DFT results

Compound & Space group & System & Method & Remark & Result \\
\hline
GdSI & - & chlorine atom occupying a sulfur lattice site (Cl$_{S}$) in a sheet, on 1 of 12 sublattice sites & r2SCAN & doubtful & work function 3.91 eV \\
BiBa$_4$I$_5$ (100) & Immm, No. 71 & 10.3 Å slab & BEEF-vdW & - & electron affinity 2.79 eV \\
TiW$_2$Si$_2$C$_5$ & R3m, No. 160 & - & r²SCAN+D3(BJ)-ATM+SOC & - & density of states within about 0.4 eV of the Fermi level 0.361 states/eV per atom \\
TiZr$_3$HfN$_5$ & I4mm, No. 107 & fluorine atom occupying a nitrogen lattice site (F$_{N}$) (next to 4 Hf and 2 Zr), on 1 of 25 sublattice sites & PBEsol & - & density of states within about 0.4 eV of the Fermi level 0.373 states/eV per atom \\
MnCa$_2$I$_6$ & R$\bar{3}$, No. 148 & free-standing 2D crystal, 1-layer & optB88-vdW & - & electron affinity 4.22 eV \\
Sr2Cu2In2Se3S3 & Cm & - & r2SCAN & - & energy of mixing from SrCuInS3 and SrCuInSe3 in the Cmcm structure 4.52 meV/atom \\
Ag3PS4 & Pmn21 & - & PBEsol & - & energy of formation -0.20 eV per atom \\
ZnCoIr$_2$ & I$\bar{4}$m2, No. 119 & - & PBEsol+SOC & - & calculated band gap 0.00 eV \\
Bi$_3$Se$_3$O (0001) & P6$_3$/m, No. 176 & 9.0 Å slab & HSE06 & - & density of states within about 0.2 eV of the Fermi level 0.247 states/eV per atom \\
AuCaBa$_3$ & Pm$\bar{3}$m, No. 221 & - & HSE06 & - & density of states within about 0.4 eV of the Fermi level 1.030 states/eV per atom \\
Zn$_2$CdO$_3$ & Pm, No. 6 & nitrogen atom occupying an oxygen lattice site (N$_{O}$) (site 4 of 6), N doping level: 8.33% & BLYP & - & net spin moment of the cell 1 μB; largest spin moment on one atom 0.560 μB \\
Co$_2$Fe$_2$Ge (0001) & R$\bar{3}$m, No. 166 & 12.4 Å slab & r²SCAN+rVV10 & - & net moment 1.74 μB per atom \\
PtBaN & P4$_2$/mmc, No. 131 & neutral nitrogen vacancy (V$_{N}$), vs. pure elements, 24 atoms/cell & PBEsol & - & defect formation energy 2.34 eV \\
RhPt2Ni2Al5 & P4/mmm & (110) surface, 6.2 Å film & PBEsol & - & surface energy 1.62 J/m² \\
Fe$_4$Sb$_4$Se$_3$S & P1, No. 1 & - & HSE06 & - & energy of mixing from FeSbSe and FeSbS in the P21/c structure 7.378 meV/atom \\
VNi$_2$P$_3$ & Pmc2$_1$, No. 26 & - & HSE06 & - & density of states within about 0.4 eV of the Fermi level 0.274 states/eV per atom \\
CuRh$_2$Ge & Fm$\bar{3}$m, No. 225 & iron atom occupying a rhodium lattice site (Fe$_{Rh}$), on 1 of 16 sublattice sites & HSE06 & - & spin polarisation near the Fermi level -13.05 %; net spin moment of the cell 3.056 μB; largest spin moment on one atom 3.267 μB \\
AgCuTi$_2$Zr$_2$ & P4mm, No. 99 & - & LDA & - & calculated band gap 0.00 eV \\
CdZn4Se4Te & Imm2 & (010) surface, 6.2 Å film & r²SCAN+D3(BJ) & doubtful: it includes the strain energy of another functional's geometry & surface energy 0.53 J/m² \\
Al$_3$GaN$_2$As$_2$ & Pm, No. 6 & neutral aluminum on the gallium site (Al$_{Ga}$), 32-atom supercell & PBEsol & - & density of states within about 0.4 eV of the Fermi level 0.055 states/eV per atom \\
magnesium acetylide & - & (110)-oriented film, thickness ≈ 14 Å, Ge substituted for the outermost C & HSE06 & - & calculated smallest direct gap 2.907 eV \\
Ba2H2BrCl3 & Pm & - & PBEsol & - & energy of formation -1.92 eV per atom \\
Ni$_3$Fe$_4$ & P$\bar{1}$, No. 2 & - & PBEsol & - & density of states within about 0.4 eV of the Fermi level 1.014 states/eV per atom; spin polarisation near the Fermi level -18.36 %; largest spin moment on one atom 2.518 μB \\
CdHgSTe & R3m, No. 160 & phosphorus atom occupying a sulfur lattice site (P$_{S}$), on 1 of 7 sublattice sites & HSE06 & doubtful: it includes the strain energy of another functional's geometry & substitution energy 1.43 eV \\
Cd3HgSeTe3 & Cm & (010) surface, 4.5 Å film & HSE06 & - & ionization potential 5.86 eV \\
Sc$_5$Sb$_4$Se & Immm, No. 71 & neutral selenium on the antimony site (Se$_{Sb}$) (site 1 of 2), vs. pure elements, 30 atoms/cell & LDA & doubtful: it includes the strain energy of another functional's geometry & defect formation energy -1.05 eV \\
Ba$_2$GeO$_2$S$_2$ (010) & P2$_1$/m, No. 11 & 9.2 Å slab & PBEsol & - & electron affinity 2.80 eV \\
CuPd$_2$Mg (110) & Fm$\bar{3}$m, No. 225 & 6.4 Å slab & PBEsol & - & work function 4.49 eV \\
Au$_5$Ta & - & (10$\bar{1}$0)-oriented film, ~13 Å thick ({11-20} of the parent hexagonal lattice), outermost Au replaced by Pd & PBEsol & - & work function 4.71 eV \\
In5Te2SeS2 & R-3m & (11-20) surface, 4.1 Å film & r²SCAN+SOC & - & work function 4.91 eV \\
Al$_5$CuNi$_6$ & C2/m, No. 12 & iron atom occupying a nickel lattice site (Fe$_{Ni}$) (next to 7 Al, 1 Cu and 6 Ni), on 1 of 12 sublattice sites & r²SCAN+rVV10 & - & substitution energy 1.16 eV \\
AlGaHf (100) & P4/nmm, No. 129 & 9.6 Å slab & PBEsol & - & density of states within about 0.2 eV of the Fermi level 0.595 states/eV per atom \\